{"formula": "rhombohedral B6O18SnSr7", "sg": "R-3", "xc": "r²SCAN", "enthalpy of formation [eV atom⁻¹]": -2.95}
{"formula": "monoclinic O6ScTi3", "sg": "C2", "xc": "r2SCAN+U", "enthalpy of formation [eV atom⁻¹]": -3.33}
{"formula": "triclinic Au5FGe3", "sg": "P1", "xc": "r²SCAN", "enthalpy of formation [eV atom⁻¹]": -0.33}
{"formula": "Zr2Pb", "sg": "I4/mmm", "xc": "r2SCAN+rVV10", "enthalpy of formation [eV atom⁻¹]": -0.31}
{"formula": "monoclinic Ni2O5W", "sg": "P2_1/c", "xc": "r2SCAN+U", "enthalpy of formation [eV atom⁻¹]": -1.68}
{"formula": "orthorhombic Ge3Os4", "sg": "Pnma", "case": "spin polarisation off", "xc": "r²SCAN", "enthalpy of formation [eV atom⁻¹]": 0.29}
{"formula": "rhombohedral Al2O7Sb2Sr", "sg": "R32", "xc": "r²SCAN", "enthalpy of formation [eV atom⁻¹]": -2.53}
{"formula": "monoclinic bismuth niobate (BiNbO4)", "sg": "C2", "xc": "SCAN", "enthalpy of formation [eV atom⁻¹]": -2.09}
{"formula": "orthorhombic NiO5RhSc", "sg": "Pbam", "xc": "r2SCAN+U", "enthalpy of formation [eV atom⁻¹]": -1.83}
{"formula": "tetragonal Co2NbPt", "sg": "I4/mmm", "xc": "r²SCAN", "enthalpy of formation [eV atom⁻¹]": -0.23}
{"formula": "trigonal InSb2Sc", "sg": "P3m1", "xc": "r2SCAN+rVV10", "enthalpy of formation [eV atom⁻¹]": -0.60}
{"formula": "monoclinic AgMoSi2", "sg": "P2_1/m", "xc": "r²SCAN", "enthalpy of formation [eV atom⁻¹]": -0.11}
{"formula": "monoclinic Br3GeRb5Zn", "sg": "P2_1/m", "xc": "r²SCAN", "enthalpy of formation [eV atom⁻¹]": -1.23}
{"formula": "orthorhombic Bi2Po2Te", "sg": "Pnma", "xc": "r2SCAN+rVV10", "enthalpy of formation [eV atom⁻¹]": -0.14}
{"formula": "triclinic CaLa3Mn2NbO12Ti", "sg": "P1", "xc": "r2SCAN+U", "enthalpy of formation [eV atom⁻¹]": -3.29}
{"formula": "MnO", "sg": "R-3m", "xc": "HSE06", "enthalpy of formation [eV atom⁻¹]": -1.86, "measured": "MnO (manganosite, Fm-3m): formation enthalpy -385.22 kJ/mol, or -1.9963 eV/atom (298 K, calorimetry)"}
{"formula": "orthorhombic CoP4Sr5", "sg": "Cmcm", "xc": "r²SCAN", "enthalpy of formation [eV atom⁻¹]": -1.08}
{"formula": "orthorhombic O5PmScSi", "sg": "Pbca", "xc": "r²SCAN", "enthalpy of formation [eV atom⁻¹]": -3.55}
{"formula": "monoclinic aluminum oxide (Al2O3)", "sg": "Cc", "xc": "r²SCAN", "enthalpy of formation [eV atom⁻¹]": -3.16, "measured": "Al2O3 (rhombohedral, R-3c): formation enthalpy -1675.7 kJ/mol (298 K)"}
{"formula": "ZnNiSb2O5", "sg": "P21/c", "xc": "r2SCAN+U+rVV10", "enthalpy of formation [eV atom⁻¹]": -1.45}
{"formula": "tetragonal GaMnPt2", "sg": "I4/mmm", "xc": "r²SCAN", "enthalpy of formation [eV atom⁻¹]": -0.70}
{"formula": "Sr3VO5", "sg": "Pnma", "xc": "r2SCAN+U", "enthalpy of formation [eV atom⁻¹]": -2.92}
{"formula": "CsAu", "sg": "F-43m", "xc": "r²SCAN", "enthalpy of formation [eV atom⁻¹]": -0.17}
{"formula": "zinc-blende InSb", "sg": "F-43m", "xc": "r2SCAN+rVV10", "enthalpy of formation [eV atom⁻¹]": -0.20, "measured": "formation enthalpy -30.5 kJ/mol (298.15 K)"}